Simulation summary

| crystal | case | functional | remark | ΔBE(Ta 4f7/2) vs. the substrate peak [eV] |
|---|---|---|---|---|
| clean c-TaN(100) with a distorted structure | surface Ta atom (bonded to 5 N, and to O of the adsorbate; 0.6 Å below the adsorbate-free surface's top heavy atom) beside intact adsorbed EtOH, coverage 0.65 × 10¹⁴ cm⁻² | PBEsol ΔSCF on r2SCAN+rVV10 geometries | its lab check passed, but had no case like this; the thin slab distorts; the surface is metastable, as it has a lower form; the slab is probably too thin, so it may be 0.4 eV off | -0.11 |